First-principles data

Zn3CdSe3Te(11-20) surface in P3m1, No. 156, film 6.2 angstroms in thickness; HISS; ionization potential: 6.40 eV
Cd2SPo(110) surface in I-42d, No. 122, film 6.7 angstroms in thickness; r2SCAN; ionization potential: 5.43 eV
Mg2CdHgSe4 in P3m1, (11-20) surface, 10.7 Å film; LDA; ionization potential: 5.86 eV
B2PSb(11-20) surface in R3m, No. 160, film 3.5 angstroms in thickness; rev-vdW-DF2; ionization potential: 5.54 eV